Calculated properties

Formula	System	Method	Remark	Result
bare Ta(110)	Ru atom (in C5H5Ru; bonded to 5 C, and to 4 Ta of the surface) of the adsorbed product of the step RuCp2 → Ru(C5H5)* + C5H5*, coverage 0.81 per nm²	r²SCAN on r²SCAN+rVV10 geometries	the product may have lower forms	Bader effective charge of ruthenium in the ground state -0.71 e; Bader atomic charge q(Ru) in the core-hole final state, hole charge counted -0.86 e; adsorbate Bader electron gain in the core-hole state (overstates charge transfer) 1.09
Ru(0001), with a quarter layer of O in hcp hollows (2×2)	surface Ru atom (bonded to 9 Ru, and to N of the adsorbate; 1.2 Å below the adsorbate-free surface's top heavy atom) beside intact adsorbed NH, coverage 0.99 per nm²	r²SCAN on r²SCAN+rVV10 geometries	-	Bader effective charge of ruthenium in the ground state 0.20 e; Bader atomic charge q(Ru) in the core-hole final state, hole charge counted -0.11 e